Calculated properties

cubic Y2O3 (Ia-3), vacancy of Y, on the Y site with 6 O neighbours at a mean 2.28 Å, net spin 0 μB at charge -1 and 1 μB at charge -2, in a metastable form at charge -1 | DD-r2SCAN + one-dimensional multiphonon theory with HSE06 coupling (remark: one charge is never the lowest (negative U); a lower electronic state was found; one charge would lose its carrier to a band; the host also self-traps holes; other routes probably dominate; such values missed their lab check badly, and real capture can be far faster) | σ<sub>p</sub>(T = 300 K) for direct multiphonon capture of a hole at a defect of charge -2: 6.1e-18 cm²
alpha-Al<sub>2</sub>O<sub>3</sub> (No. 167), W in an interstitial position, total spin moment of 0 μB in the 0 charge state and 1 μB in the -1 charge state | DD-r2SCAN + one-dimensional multiphonon theory with HSE06 coupling (remark: a lower electronic state was found; one charge is never the lowest (negative U); one vibration describes it poorly; from an extrapolated curve; such values missed their lab check badly, and real capture can be far faster) | direct nonradiative multiphonon electron capture cross section at T = 300 K, initial charge state 0: 1.8e-20 cm²
Si2N2O (Cmc21), Ge on Si's site, net spin 1 μB at charge -1 and 0 μB at charge -2 | HSE06 + one-dimensional multiphonon theory (remark: one charge is never the lowest (negative U); it has rearranged away from the named sites; the same atoms are lower as another defect; one vibration describes it poorly; depends on where the coupling is taken; such values missed their lab check badly, and real capture can be far faster) | direct nonradiative multiphonon electron capture cross section at T = 300 K, initial charge state -1: 9.7e-19 cm² | direct nonradiative multiphonon electron capture cross section at T = 150 K, initial charge state -1: 8e-21 cm² | direct nonradiative multiphonon electron capture cross section at T = 450 K, initial charge state -1: 7.5e-18 cm² | direct multiphonon rate coefficient for electron capture at T = 300 K into the defect with initial charge q = -1: 1.7e-11 cm³/s | activation energy of the electron capture cross-section near 300 K, charge state -1: 0.15 eV
ZB GaAs, Ir at the Ga position, total spin moment of 0 μB in the +2 charge state and 1 μB in the +1 charge state | r2SCAN + one-dimensional multiphonon theory with HSE06 coupling (remark: such values missed their lab check badly, and real capture can be far faster) | σ<sub>p</sub>(T = 300 K) for direct multiphonon capture of a hole at a defect of charge +1: 5.2e-16 cm²
tetragonal rutile SnO<sub>2</sub>, S at the O position, total spin moment of 1 μB in the +1 charge state and 0 μB in the 0 charge state | HSE06 + one-dimensional multiphonon theory (remark: one charge is never the lowest (negative U); other routes probably dominate; depends on where the coupling is taken; such values missed their lab check badly, and real capture can be far faster) | direct nonradiative multiphonon electron capture cross section at T = 300 K, initial charge state +1: 4.7e-21 cm² | direct nonradiative multiphonon electron capture cross section at T = 150 K, initial charge state +1: 2.4e-21 cm² | direct nonradiative multiphonon electron capture cross section at T = 450 K, initial charge state +1: 1e-20 cm² | direct multiphonon rate coefficient for electron capture at T = 300 K into the defect with initial charge q = +1: 1.2e-13 cm³/s | activation energy of the electron capture cross-section near 300 K, charge state +1: 0.04 eV
InGaZnO4 (P2/m), N on O's site next to Sn on Ga's site, with its cations ordered, on the O site with 2 Ga + 2 Zn neighbours at a mean 2.03 Å, net spin 1 μB at charge +3 and 0 μB at charge +2 | r2SCAN + one-dimensional multiphonon theory with HSE06 coupling (remark: one charge is never the lowest (negative U); the pair isn't bound at some charges; one charge would lose its carrier to a band; other routes probably dominate; such values missed their lab check badly, and real capture can be far faster) | direct nonradiative multiphonon electron capture cross section at T = 300 K, initial charge state +3: 2.8e-16 cm²
diamond cubic Si (Fd-3m), B on Si's site next to interstitial Si, net spin 0 μB at charge +1 and 1 μB at charge 0 | HISS + one-dimensional multiphonon theory with HSE06 coupling (remark: one charge is never the lowest (negative U); the carrier changes its orbital on the way; from an extrapolated curve; other routes probably dominate; such values missed their lab check badly, and real capture can be far faster) | direct nonradiative multiphonon electron capture cross section at T = 300 K, initial charge state +1: 2.2e-15 cm²
bixbyite In<sub>2</sub>O<sub>3</sub>, Ir at the In position, at the In site with 6 O neighbors (average distance 2.18 Å), spin moment 1 μB in the +1 charge state and 0 μB in the 0 charge state | r2SCAN + one-dimensional multiphonon theory with HSE06 coupling (remark: the carrier changes its orbital on the way; the host also self-traps holes; from an extrapolated curve; other routes probably dominate; such values missed their lab check badly, and real capture can be far faster) | σ<sub>p</sub>(T = 300 K) for direct multiphonon capture of a hole at a defect of charge 0: 1.6e-19 cm²